BEEF-vdW run on Hf12TiAl3 (P4/mmm), In substituting for Al (site 1 of 2), 1 in 6 finished: D(E) averaged from about 0.4 eV below to about 0.4 eV above E_F = 1.037 states/eV per atom
r²SCAN run on orthorhombic Co2In3AgCu4 (Amm2) (remark: doubtful: the cell and its end members may not have kept one structure) finished: mixing energy relative to CoAg2Cu2 and CoIn2Cu2 in the I4/mmm structure = -27.30 meV/atom
HSEsol run on tetragonal Fe2RhPd (P4/mmm) finished: D(E) averaged from about 0.4 eV below to about 0.4 eV above E_F = 0.396 states/eV per atom, largest on-site spin moment = 3.613 Bohr magnetons
PBEsol run on tetragonal SrMg2Rh2 (I4/mmm), Ca-for-Mg substitution (Ca_Mg), 25% Ca-doped finished: D(E) averaged from about 0.4 eV below to about 0.4 eV above E_F = 0.605 states/eV per atom